DFT results

We ran B2GP-PLYP-D3(BJ)//ωB97X-D3(BJ) on the gas-phase dissociative electron attachment e⁻ + ZnEtI → ZnI + C2H5⁻ (remark: not checked against measurements) and found that its E<sub>th</sub> (thermochemical, 0 K) is 3.09 eV.
When the gas-phase dissociative electron attachment e⁻ + GaCl2(NEtMe) → GaCl(NEtMe) + Cl⁻ is calculated with B2GP-PLYP-D3(BJ)//ωB97X-D3(BJ) (remark: not checked against measurements), the E<sub>th</sub> (thermochemical, 0 K) is 0.82 eV.
When the gas-phase dissociative ionization e⁻ + Si(SiMe3)Cl2 → Si(SiMe3)Cl⁺ + Cl + 2 e⁻ is calculated with ωB97M-V//ωB97X-D3(BJ) (remark: not checked against measurements), the E<sub>th</sub> (thermochemical, 0 K) is 11.00 eV.
We ran ωB97M-V//ωB97X-D3(BJ) on the gas-phase dissociative ionization e⁻ + Sn(dmamp) → Sn + dmamp⁺ (rearranged) + 2 e⁻ (dmamp: 1-dimethylamino-2-methyl-2-propoxo) (remark: not checked against measurements; an atom's spin-orbit lowering may be too small) and found that its E<sub>th</sub> (thermochemical, 0 K) is 8.37 eV.
When the HfI + O⁻ channel of DEA to gaseous HfOI is calculated with r2SCAN-D4//ωB97X-D3(BJ) (remark: not checked against measurements), the E<sub>th</sub> (thermochemical, 0 K) is 6.53 eV.
When the gas-phase dissociative ionization e⁻ + CH2FO → HCHO + F⁺ + 2 e⁻ (parent molecule: fluoromethoxy radical) is calculated with r2SCAN-D4//ωB97X-D3(BJ) (remark: not checked against measurements), the E<sub>th</sub> (thermochemical, 0 K) is 19.68 eV.
We ran r2SCAN-D4//ωB97X-D3(BJ) on the WCl<sub>4</sub>⁻ + O dissociation channel of electron attachment to an isolated WOCl<sub>4</sub> molecule (remark: not checked against measurements) and found that its E<sub>th</sub> (thermochemical, 0 K) is 4.40 eV.
When the SiBr<sub>3</sub>⁻ + I dissociation channel of electron attachment to an isolated SiBr<sub>3</sub>I molecule is calculated with CCSD(T)//ωB97X-D3(BJ) (remark: not checked against measurements), the E<sub>th</sub> (thermochemical, 0 K) is -0.20 eV.
When the gas-phase dissociative ionization e⁻ + GeCl3(OCH2CF3) → GeCl3⁺ + OCH2CF3 + 2 e⁻ is calculated with B2GP-PLYP-D3(BJ)//ωB97X-D3(BJ) (remark: not checked against measurements), the E<sub>th</sub> (thermochemical, 0 K) is 12.19 eV.
When the gas-phase dissociative ionization e⁻ + CF3C≡CF → CF3CC⁺ (rearranged) + F + 2 e⁻ (parent molecule: tetrafluoropropyne) is calculated with ωB97M-V//ωB97X-D3(BJ), the E<sub>th</sub> (thermochemical, 0 K) is 15.59 eV.
When the OsBr<sub>3</sub>⁻ + Br dissociation channel of electron attachment to an isolated OsBr<sub>4</sub> molecule is calculated with r2SCAN-D4//ωB97X-D3(BJ) (remark: not checked against measurements; a ground state's spin is unsure), the E<sub>th</sub> (thermochemical, 0 K) is -0.07 eV.
We ran PBE0-D3(BJ)//ωB97X-D3(BJ) on the gas-phase dissociative electron attachment e⁻ + SnH(OMe)2 → Sn(OMe)2 + H⁻ (remark: not checked against measurements) and found that its E<sub>th</sub> (thermochemical, 0 K) is 0.34 eV.